First-principles data

crystal  symmetry  case  functional  result  experimental value
tetragonal BaCu₂P₂  No. 139  -  r2SCAN  ρ0 × λ (∥ c) 21.62 10⁻¹⁶ Ω m²  -
orthorhombic perovskite SrZrO₃  No. 62  +2% equibiaxial strain in (001)  PBEsol  εs 45.2  unstrained SrZrO3 (Pnma): static permittivity = 30 (ceramic, at 7 GHz)